GGA-PBE predicts that rhombohedral MgZnBe$_4$N$_4$ (magnesium zinc beryllium nitride) (R$\bar{3}$m) has a volume of 8.4 Å³ per atom. r2SCAN+DMFT on the frontier bands at 600 K, paramagnetic predicts that orthorhombic sodium manganate(VI) (Cmcm) (bands: r2scan, kelvin: 600) has a paramagnet's gap by DMFT on the frontier bands of 4.0 eV, a paramagnet's lasting local moment along one axis by DMFT on the frontier bands of 1 μB and an instantaneous local moment along one axis by DMFT on the frontier bands of 1 μB.